r2SCAN on HSE06 geometries predicts that the complex formed by a Sc-for-Hf substitution and a Sc-for-Hf substitution (ScHf–ScHf) in monoclinic hafnium(IV) oxide (charge -1, spin 1/2, about C1 symmetry, nucleus: O with 3 Hf at 2.04 to 2.18 Å, 2.71 Å from the atom with the most spin) (remark: this charge is never the stable one) has a Voronoi spin population of the atom of 0.063 electrons.